Calculated properties

Crystal	Case	Functional	Remark	Result
amorphous mixed oxide of indium, gallium and zinc in the atomic proportions 2:3:1	O atom (bonded to 3 In; 2.75 Å from the defect) at interstitial H (charge -1; as H on metal; nearest metals Zn at 1.7 Å, Zn at 2.0 Å, In at 2.4 Å, In at 2.8 Å and Ga at 3.6 Å)	HSE06 on r2SCAN geometries	such values missed their lab check; a learned potential made the glass; usually not the lowest form at this charge; includes a lasting rearrangement of the glass	C_Q(¹⁷O) 5.46 MHz
indium gallium oxide (amorphous, 1 In per 5 Ga)	O atom (bonded to 3 Ga at 1.83 to 2.02 Å), defect-free, quenched sample 8	r2SCAN meta-GGA	such values missed their lab check; a learned potential made the glass	C_Q(¹⁷O) 5.28 MHz; electric field gradient asymmetry parameter 0.38
indium zinc oxide (amorphous, 1 In per 1 Zn)	O atom (bonded to 3 In and 1 Zn; 3.69 Å from the defect) at interstitial H (charge +1; as a hydroxyl; nearest metals In at 2.6 Å, In at 2.6 Å, In at 2.8 Å, Zn at 2.9 Å and Zn at 3.1 Å)	HSE06 on r2SCAN geometries	such values missed their lab check; a learned potential made the glass	C_Q(¹⁷O) -3.23 MHz
amorphous In-Ga-Zn oxide (In:Ga:Zn = 1:2:1)	O atom (bonded to 1 In and 2 Ga; 2.86 Å from the defect) at interstitial H (charge -1; as a hydroxyl; nearest metals In at 2.6 Å, In at 2.6 Å, Ga at 2.7 Å, Ga at 2.8 Å and Ga at 3.0 Å)	r2SCAN meta-GGA	such values missed their lab check; a learned potential made the glass; metals trap two of the electrons, and in HSE06 such forms are almost never as stable as charge +1; includes a lasting rearrangement of the glass	C_Q(¹⁷O) 4.48 MHz; electric field gradient asymmetry parameter 0.43
amorphous In-Ga-Zn oxide (In:Ga:Zn = 3:2:1)	O atom (bonded to 2 Ga and 1 Zn; 3.63 Å from the defect) at interstitial H (charge -1; as a hydroxyl; nearest metals Zn at 2.4 Å, Ga at 2.4 Å, Ga at 2.5 Å, Ga at 2.7 Å and In at 2.9 Å)	LAK on r2SCAN geometries	such values missed their lab check; a learned potential made the glass; metals trap two of the electrons, and in HSE06 such forms are almost never as stable as charge +1; includes a lasting rearrangement of the glass	C_Q(¹⁷O) 4.75 MHz
indium zinc oxide (amorphous, 2 In per 1 Zn)	O atom (neighbours In at 2.11 Å (which has 5 O), In at 2.16 Å (5 O), In at 2.19 Å (6 O), In at 2.31 Å (6 O); 2.42 Å from the defect) at an O vacancy (charge 0; the missing O was bonded to 4 In; nearest metals In at 2.0 Å, In at 2.0 Å, In at 2.5 Å, In at 2.6 Å and In at 3.3 Å)	LAK on r2SCAN geometries	such values missed their lab check; a learned potential made the glass; it may ionize in a larger cell; includes a lasting rearrangement of the glass; the sign means little, as η is near 1	C_Q(¹⁷O) -2.40 MHz; electric field gradient asymmetry parameter 0.94
gallium zinc oxide (amorphous, 1 Ga per 1 Zn)	O atom (bonded to 4 Zn; 3.73 Å from the defect) at an O vacancy holding two H (charge +2; as one H on metal and a hydroxyl; the missing O was bonded to 1 Ga and 2 Zn; nearest metals Ga at 1.7 Å, Zn at 2.1 Å, Zn at 2.1 Å, Zn at 2.9 Å and Zn at 3.8 Å)	LAK on r2SCAN geometries	such values missed their lab check; a learned potential made the glass	C_Q(¹⁷O) 1.62 MHz
amorphous mixed oxide of indium, gallium and zinc in the atomic proportions 2:1:3	O atom (bonded to 2 In and 2 Zn; 3.63 Å from the defect) at an O vacancy holding two H (charge +2; as one H on metal and a hydroxyl; the missing O was bonded to 3 In and 1 Zn; nearest metals In at 2.0 Å, Zn at 2.3 Å, In at 2.4 Å, In at 2.8 Å and Zn at 2.8 Å)	HSE06 on r2SCAN geometries	such values missed their lab check; a learned potential made the glass	C_Q(¹⁷O) -2.58 MHz
amorphous mixed oxide of indium, gallium and zinc in the atomic proportions 1:1:2	O atom (bonded to 1 In and 3 Zn at 1.96 to 2.22 Å), defect-free, quenched sample 7	r2SCAN meta-GGA	such values missed their lab check; a learned potential made the glass	C_Q(¹⁷O) 2.52 MHz; electric field gradient asymmetry parameter 0.82
reduced-density amorphous InGaZnO₄ (ρ = 4.75 g cm⁻³)	O atom (bonded to 1 In, 1 Ga and 1 Zn; 3.28 Å from the defect) at an O vacancy (charge +2; the missing O was bonded to 2 Ga and 2 Zn; nearest metals Ga at 1.7 Å, Zn at 2.1 Å, Ga at 2.5 Å, Zn at 2.7 Å and Ga at 3.1 Å)	r2SCAN meta-GGA	such values missed their lab check; a learned potential made the glass; includes a lasting rearrangement of the glass	C_Q(¹⁷O) 4.69 MHz; electric field gradient asymmetry parameter 0.76
amorphous mixed oxide of indium, gallium and zinc in the atomic proportions 2:1:2	O atom (bonded to 2 In and 2 Ga; 2.72 Å from the defect) at an O vacancy with one H 3.2 Å away (charge -1; as H on metal; the missing O was bonded to 1 In, 1 Ga and 2 Zn; the metals nearest to the vacant site are Ga at 1.5 Å, In at 1.9 Å, Zn at 2.2 Å, In at 3.0 Å and In at 3.6 Å)	LAK on r2SCAN geometries	such values missed their lab check; a learned potential made the glass; metals trap two of the electrons, and in HSE06 such forms are almost never as stable as charge +1	C_Q(¹⁷O) -2.66 MHz
amorphous mixed oxide of indium, gallium and zinc in the atomic proportions 1:4:1	O atom (bonded to 1 In, 1 Ga and 1 Zn; 3.15 Å from the defect) at interstitial H (charge -1; as H on metal; nearest metals Ga at 1.6 Å, Zn at 2.7 Å, Ga at 3.1 Å, Ga at 3.2 Å and Zn at 3.3 Å)	LAK on r2SCAN geometries	such values missed their lab check; a learned potential made the glass; usually not the lowest form at this charge	C_Q(¹⁷O) 4.36 MHz
gallium zinc oxide (amorphous, 2 Ga per 1 Zn)	O atom (bonded to 3 Ga; 2.99 Å from the defect) at an O vacancy (charge 0; the missing O was bonded to 2 Ga and 1 Zn; nearest metals Ga at 1.5 Å, Ga at 1.6 Å, Zn at 2.4 Å, Zn at 3.1 Å and Ga at 3.2 Å)	r2SCAN meta-GGA	such values missed their lab check; a learned potential made the glass	C_Q(¹⁷O) 4.51 MHz; electric field gradient asymmetry parameter 0.46
indium gallium oxide (amorphous, 1 In per 1 Ga)	O atom (bonded to 3 In and 1 Ga; 3.97 Å from the defect) at interstitial H (charge -1; as H on metal; nearest metals In at 1.8 Å, In at 2.1 Å, In at 3.1 Å, Ga at 3.3 Å and Ga at 3.3 Å)	r2SCAN meta-GGA	such values missed their lab check; a learned potential made the glass; usually not the lowest form at this charge; includes a lasting rearrangement of the glass	C_Q(¹⁷O) 2.58 MHz; electric field gradient asymmetry parameter 0.43
gallium zinc oxide (amorphous, 1 Ga per 5 Zn)	O atom (bonded to 1 Ga and 2 Zn; 3.13 Å from the defect) at interstitial H (charge -1; as H on metal; nearest metals Zn at 1.6 Å, Zn at 1.7 Å, Zn at 2.8 Å, Zn at 3.1 Å and Zn at 3.2 Å)	LAK on r2SCAN geometries	such values missed their lab check; a learned potential made the glass; usually not the lowest form at this charge; includes a lasting rearrangement of the glass; the sign means little, as η is near 1	C_Q(¹⁷O) -4.25 MHz
indium zinc oxide (amorphous, 1 In per 5 Zn)	O atom (bonded to 4 Zn at 1.99 to 2.05 Å), defect-free, quenched sample 4	HSE06 on r2SCAN geometries	such values missed their lab check; a learned potential made the glass; the sign means little, as η is near 1	C_Q(¹⁷O) -1.46 MHz
indium zinc oxide (amorphous, 1 In per 2 Zn)	O atom (bonded to 1 In and 3 Zn at 1.98 to 2.17 Å), defect-free, quenched sample 7	HSE06 on r2SCAN geometries	such values missed their lab check; a learned potential made the glass; the sign means little, as η is near 1	C_Q(¹⁷O) 3.06 MHz
indium gallium oxide (amorphous, 2 In per 1 Ga)	O atom (bonded to 4 In; 3.62 Å from the defect) at interstitial H (charge +1; as a hydroxyl; nearest metals Ga at 2.4 Å, In at 2.6 Å, Ga at 2.9 Å, In at 2.9 Å and In at 3.1 Å)	r2SCAN meta-GGA	such values missed their lab check; a learned potential made the glass	C_Q(¹⁷O) -2.49 MHz; electric field gradient asymmetry parameter 0.57
amorphous mixed oxide of indium, gallium and zinc in the atomic proportions 1:3:6	O atom (bonded to 1 Ga and 3 Zn; 2.93 Å from the defect) at interstitial H (charge +1; as a hydroxyl; nearest metals Zn at 2.3 Å, Zn at 2.4 Å, Zn at 2.5 Å, Ga at 2.8 Å and Zn at 2.8 Å)	HSE06 on r2SCAN geometries	such values missed their lab check; a learned potential made the glass	C_Q(¹⁷O) -3.95 MHz
gallium zinc oxide (amorphous, 1 Ga per 2 Zn)	O atom (bonded to 1 Ga and 3 Zn; 2.90 Å from the defect) at interstitial H (charge -1; as a hydroxyl; nearest metals Zn at 2.4 Å, Zn at 2.4 Å, Ga at 2.5 Å, Zn at 2.9 Å and Zn at 3.1 Å)	HSE06 on r2SCAN geometries	such values missed their lab check; a learned potential made the glass; metals trap two of the electrons, and in HSE06 such forms are almost never as stable as charge +1; includes a lasting rearrangement of the glass; the sign means little, as η is near 1	C_Q(¹⁷O) -3.21 MHz
amorphous mixed oxide of indium, gallium and zinc in the atomic proportions 2:1:1	O atom (bonded to 1 In, 1 Ga and 1 Zn; 3.72 Å from the defect) at an O vacancy (charge 0; the missing O was bonded to 3 In and 1 Zn; nearest metals In at 1.8 Å, Zn at 2.1 Å, In at 2.3 Å, In at 2.3 Å and Ga at 3.3 Å)	HSE06 on r2SCAN geometries	such values missed their lab check; a learned potential made the glass	C_Q(¹⁷O) 5.08 MHz
gallium zinc oxide (amorphous, 5 Ga per 1 Zn)	O atom (bonded to 3 Ga at 1.80 to 2.18 Å), defect-free, quenched sample 5	HSE06 on r2SCAN geometries	such values missed their lab check; a learned potential made the glass; the sign means little, as η is near 1	C_Q(¹⁷O) 5.18 MHz
indium gallium oxide (amorphous, 1 In per 2 Ga)	O atom (bonded to 1 In and 2 Ga; 3.85 Å from the defect) at interstitial H (charge -1; as a hydroxyl; nearest metals Ga at 2.4 Å, In at 2.6 Å, Ga at 2.7 Å, Ga at 2.8 Å and Ga at 3.1 Å)	r2SCAN meta-GGA	such values missed their lab check; a learned potential made the glass; metals trap two of the electrons, and in HSE06 such forms are almost never as stable as charge +1; includes a lasting rearrangement of the glass	C_Q(¹⁷O) 5.18 MHz; electric field gradient asymmetry parameter 0.52
indium gallium oxide (amorphous, 3 In per 1 Ga)	O atom (bonded to 3 In and 1 Ga at 2.07 to 2.39 Å), defect-free, quenched sample 5	r2SCAN meta-GGA	such values missed their lab check; a learned potential made the glass; the sign means little, as η is near 1	C_Q(¹⁷O) 1.20 MHz; electric field gradient asymmetry parameter 0.98
amorphous In-Zn oxide (In:Zn = 5:1)	O atom (bonded to 3 In; 3.28 Å from the defect) at an O vacancy (charge 0; the missing O was bonded to 4 In; nearest metals In at 1.9 Å, In at 1.9 Å, In at 2.3 Å, In at 2.4 Å and In at 3.8 Å)	LAK on r2SCAN geometries	such values missed their lab check; a learned potential made the glass; it may ionize in a larger cell	C_Q(¹⁷O) 3.70 MHz
amorphous In-Ga-Zn oxide (In:Ga:Zn = 4:1:1)	O atom (bonded to 4 In; 2.78 Å from the defect) at an O vacancy holding one H (charge +1; as H on metal; the missing O was bonded to 4 In; nearest metals In at 2.1 Å, In at 2.3 Å, In at 2.5 Å, In at 2.6 Å and Ga at 3.3 Å)	HSE06 on r2SCAN geometries	such values missed their lab check; a learned potential made the glass	C_Q(¹⁷O) 2.10 MHz
amorphous mixed oxide of indium, gallium and zinc in the atomic proportions 5:1:6	O atom (bonded to 1 In and 2 Zn; 3.20 Å from the defect) at an O vacancy with one H 3.7 Å away (charge -1; as H on metal; the missing O was bonded to 2 In and 2 Zn; the metals nearest to the vacant site are Zn at 1.8 Å, In at 2.0 Å, Zn at 2.3 Å, In at 2.7 Å and In at 3.4 Å)	HSE06 on r2SCAN geometries	such values missed their lab check; a learned potential made the glass; it may ionize in a larger cell; metals trap two of the electrons, and in HSE06 such forms are almost never as stable as charge +1	C_Q(¹⁷O) -4.34 MHz
Ga₂O₃ in the amorphous phase	O atom (bonded to 3 Ga; 2.75 Å from the defect) at an O vacancy with one H 3.0 Å away (charge -1; as H on metal; the missing O was bonded to 3 Ga; the metals nearest to the vacant site are Ga at 1.5 Å, Ga at 1.8 Å, Ga at 2.3 Å, Ga at 3.2 Å and Ga at 3.5 Å)	HSE06 on r2SCAN geometries	such values missed their lab check; a learned potential made the glass; metals trap two of the electrons	C_Q(¹⁷O) 6.31 MHz
amorphous mixed oxide of indium, gallium and zinc in the atomic proportions 1:1:4	O atom (bonded to 3 In and 1 Zn; 3.16 Å from the defect) at an O vacancy with one H 4.2 Å away (charge -1; as H on metal; the missing O was bonded to 4 Zn; the metals nearest to the vacant site are Zn at 1.5 Å, Zn at 1.7 Å, In at 2.1 Å, Zn at 2.7 Å and Zn at 3.3 Å)	HSE06 on r2SCAN geometries	such values missed their lab check; a learned potential made the glass; it may ionize in a larger cell; metals trap two of the electrons, and in HSE06 such forms are almost never as stable as charge +1	C_Q(¹⁷O) 2.62 MHz
indium zinc oxide (amorphous, 1 In per 3 Zn)	O atom (bonded to 2 In and 2 Zn; 3.58 Å from the defect) at an O vacancy holding two H (charge +2; as one H on metal and a hydroxyl; the missing O was bonded to 3 In and 1 Zn; nearest metals Zn at 1.7 Å, In at 2.0 Å, In at 2.6 Å, In at 3.0 Å and In at 3.6 Å)	HSE06 on r2SCAN geometries	such values missed their lab check; a learned potential made the glass	C_Q(¹⁷O) -2.12 MHz
In₂O₃ in the amorphous phase	O atom (bonded to 3 In at 2.06 to 2.13 Å), defect-free, quenched sample 7	HSE06 on r2SCAN geometries	such values missed their lab check; a learned potential made the glass	C_Q(¹⁷O) 2.32 MHz
amorphous In-Ga-Zn oxide (In:Ga:Zn = 3:1:2)	O atom (bonded to 3 In and 1 Zn; 2.81 Å from the defect) at an O vacancy with one H 2.8 Å away (charge -1; as H on metal; the missing O was bonded to 1 In, 1 Ga and 2 Zn; the metals nearest to the vacant site are Ga at 1.5 Å, In at 1.8 Å, Zn at 2.7 Å, Zn at 2.9 Å and Zn at 3.0 Å)	LAK on r2SCAN geometries	such values missed their lab check; a learned potential made the glass; it may ionize in a larger cell; metals trap two of the electrons, and in HSE06 such forms are almost never as stable as charge +1	C_Q(¹⁷O) -1.75 MHz